1. As1 Bi1 Li2 S4 (#4): r2SCAN+D4 net spin moment 0.00 Bohr magnetons per atom
2. Cd2Zn4(NH2)3F9 (P21): HSE06 net spin moment 0.00 Bohr magnetons per atom
3. Tl2Sr11Zn23O36 (Pm): HSE06 net spin moment 0.00 Bohr magnetons per atom
4. As1 Mo1 O5 (#9): r2SCAN+U net spin moment 0.00 Bohr magnetons per atom
5. B1 Be1 Ga1 N4 Si1 (#82): r2SCAN net spin moment 0.00 Bohr magnetons per atom
6. La6 O20 P4 Pb1 (#2): r2SCAN net spin moment 0.00 Bohr magnetons per atom
7. Hg1 Nb3 (#129): r2SCAN net spin moment 0.00 Bohr magnetons per atom
8. Mg1 Ni1 O10 Sn1 Ti3 (#10): HSE06 net spin moment 0.00 Bohr magnetons per atom
9. CsPbF3 (Cmcm): HSE06 net spin moment 0.00 Bohr magnetons per atom
10. I2 Mn10 Pd33 Rh1 (#38): r2SCAN (remark: the magnetic order is undecided) net spin moment 0.01 Bohr magnetons per atom
11. B1 N2 Nd1 (#167): r2SCAN (remark: 4f moments left out) net spin moment 0.00 Bohr magnetons per atom
12. As2 Cd1 Ge1 N4 (#4): r2SCAN+rVV10 net spin moment 0.00 Bohr magnetons per atom
13. Ba3HfTi2N6 (C2/m): r2SCAN net spin moment 0.00 Bohr magnetons per atom
14. Ge17 Se2 (#11): r2SCAN+rVV10 net spin moment 0.00 Bohr magnetons per atom
15. Ga1 Rh1 Sc2 (#225): r2SCAN net spin moment 0.00 Bohr magnetons per atom
16. Cu1 Mg3 S5 Y1 (#156): r2SCAN net spin moment 0.00 Bohr magnetons per atom
17. SrMg2AlN3 (Pnnm): r2SCAN net spin moment 0.00 Bohr magnetons per atom
18. Gd1 O6 Ta1 Ti1 (#33): r2SCAN (remark: the magnetic order is undecided) net spin moment 0.00 Bohr magnetons per atom
19. K4(HNO3)3(NO3)4 (P1): r2SCAN+rVV10 net spin moment 0.00 Bohr magnetons per atom
20. Ca1 O1 (#123): r2SCAN net spin moment 0.00 Bohr magnetons per atom
21. CsPd2Te3 (R-3m): r2SCAN net spin moment 0.00 Bohr magnetons per atom
22. Ge2 Y1 Zr1 (#38): r2SCAN+rVV10 net spin moment 0.00 Bohr magnetons per atom
23. Ir1 Li1 Pd3 Zn3 (#166): r2SCAN net spin moment 0.00 Bohr magnetons per atom
24. Ca1 O6 Te1 Ti1 (#149): r2SCAN net spin moment 0.00 Bohr magnetons per atom